Simulation summary

r2SCAN+rVV10 predicts that amorphous Sb23Ge14Se63 (remark: a learned potential made the glass) has a mass density (ρ) of 4.74 g/cm^3.
r2SCAN+rVV10 predicts that glassy Te₄₀Ge₃₃Se₂₇ (remark: a learned potential made the glass) has a mass density (ρ) of 4.97 g/cm^3.
r2SCAN+rVV10 gives glassy Al₂O₃-doped SiO₂ (2.6 mol% Al₂O₃) (remark: a learned potential made the glass; the cells have voids) a mass density (ρ) of 2.24 g/cm^3.
r2SCAN+rVV10 gives glassy Hf₀.₅₅Zr₀.₄₅O₂ (remark: a learned potential made the glass) a mass density (ρ) of 7.59 g/cm^3.
r2SCAN meta-GGA gives non-crystalline Co₇₃Nb₁₉Fe₈ (remark: a learned potential made the glass) a mass density (ρ) of 8.811 g/cm^3, a mean coordination number ⟨r⟩ of 12.59, a mean nearest-neighbour bond distance of 2.602 angstrom and a formation energy E_f of 0.074 eV/atom.
r2SCAN+rVV10 gives amorphous Hf53Sc47 oxide (remark: a learned potential made the glass) a mass density (ρ) of 7.028 g/cm^3, a modulus of elasticity in tension of 148.950 GPa, an average cation coordination of 6.157, a mean nearest-neighbour bond distance of 2.106 angstrom and a formation energy E_f of -3.767 eV/atom.
r2SCAN+rVV10 predicts that glassy HfO₂-SiO₂-ZrO₂-Y₂O₃ (31.4 mol% SiO₂, 15.7 mol% ZrO₂ and 4.7 mol% Y₂O₃, balance HfO₂) (remark: a learned potential made the glass) has a mass density (ρ) of 6.284 g/cm^3, a modulus of elasticity in tension of 106.315 GPa, an average cation coordination of 5.629, a mean nearest-neighbour bond distance of 2.031 angstrom and a formation energy E_f of -3.480 eV/atom.
r2SCAN+rVV10 gives amorphous Ge18Se82 (remark: a learned potential made the glass) a mass density (ρ) of 4.20 g/cm^3.
r2SCAN+rVV10 gives glassy Te₈₈In₁₂ (remark: a learned potential made the glass) a mass density (ρ) of 5.776 g/cm^3, a modulus of elasticity in tension of 19.762 GPa, a mean coordination number ⟨r⟩ of 2.647, a mean nearest-neighbour bond distance of 2.864 angstrom and a formation energy E_f of -0.006 eV/atom.
r2SCAN+rVV10 gives glassy Ti₀.₆₉Ge₀.₂₁Hf₀.₁O₂ (remark: a learned potential made the glass) a mass density (ρ) of 4.564 g/cm^3, a modulus of elasticity in tension of 110.967 GPa, an average cation coordination of 5.410, a mean nearest-neighbour bond distance of 1.930 angstrom and a formation energy E_f of -2.993 eV/atom.
r2SCAN+rVV10 gives glassy Si₀.₇₁Al₀.₂₉O₁.₇₂N₀.₀₉ (remark: a learned potential made the glass) a mass density (ρ) of 2.457 g/cm^3, a modulus of elasticity in tension of 83.705 GPa, an average cation coordination of 4.019, a mean nearest-neighbour bond distance of 1.668 angstrom and a formation energy E_f of -2.887 eV/atom.
r2SCAN+rVV10 gives glassy ZnO-GeO₂-WO₃ (30 mol% GeO₂ and 20 mol% WO₃, balance ZnO) (remark: a learned potential made the glass) a mass density (ρ) of 5.50 g/cm^3.
r2SCAN+rVV10 gives glassy ZnO-SiO₂ (26 mol% SiO₂, balance ZnO) (remark: a learned potential made the glass) a mass density (ρ) of 4.50 g/cm^3.
r2SCAN+rVV10 gives glassy Hf₀.₆₇Si₀.₁₆Ti₀.₀₉Zr₀.₀₈O₂ (remark: a learned potential made the glass) a mass density (ρ) of 7.462 g/cm^3, a modulus of elasticity in tension of 129.588 GPa, an average cation coordination of 5.899, a mean nearest-neighbour bond distance of 2.043 angstrom and a formation energy E_f of -3.545 eV/atom.
r2SCAN+rVV10 predicts that glassy Ge₃₀S₃₀Te₂₃Si₁₇ (remark: a learned potential made the glass) has a mass density (ρ) of 3.804 g/cm^3, a modulus of elasticity in tension of 23.716 GPa, a mean coordination number ⟨r⟩ of 2.947, a mean nearest-neighbour bond distance of 2.427 angstrom and a formation energy E_f of -0.199 eV/atom.
r2SCAN+rVV10 predicts that glassy Se₅₁S₃₀Ge₁₉ (remark: a learned potential made the glass) has a mass density (ρ) of 3.592 g/cm^3, a modulus of elasticity in tension of 12.404 GPa, a mean coordination number ⟨r⟩ of 2.380, a mean nearest-neighbour bond distance of 2.299 angstrom and a formation energy E_f of -0.099 eV/atom.